crystal & symmetry & system & functional & volume per atom [Å³ per atom] \\
\hline
Ba4SrZr5O15 & Cmmm & +1.5% biaxial strain in the (001) plane & rigid-ion Morse (force field) & 15.1 \\